Q: What does SevenNet-l3i5 (machine-learned potential) give for SnNiPt3Pd3 in Amm2?
A: The atomic volume is 15.6 A^3/atom.